Calculations on splitting of chemisorbed SiBrCl into adsorbed SiCl and a bromine adatom on Si-terminated Mo5Si3(110) with rev-vdW-DF2 yield a Si–Br distance in the transition state, breaking bond of 2.73 Å, an absolute value of the transition-state imaginary frequency, frozen slab of 97 cm-1, a Bader charge on the adsorbate in the transition state (net) of -0.42 e and a ZPE correction to E_a,fwd of -0.02 eV.